Simulation summary

formula, space group, theory, V/N [Å^3/atom]
Pd3In, Pmmn, PET-OMat-S (machine-learned potential), 16.5